DFT results

## neutral F-loss channel leading to rearranged CH3OCHF⁻ in gas-phase DEA to CHF2OCH3, parent molecule: difluoromethyl methyl ether
B2GP-PLYP-D3(BJ)//ωB97X-D3(BJ) results
remark: not checked against measurements
thermochemical threshold energy at 0 K: 2.24 eV